Simulation summary

GGA-PBEsol run on NiSe (nickel monoselenide), (0001) slab, thickness: approx. 8 Å finished: work function = 4.7 eV